{"compound": "ordered Sr₀.₅Ca₀.₅RuO₃", "space_group": "#121", "system": "(001) in-plane biaxial strain of +3%", "method": "PBEsol", "perpendicular strain ε⊥ along the (001) normal [%]": -4.121}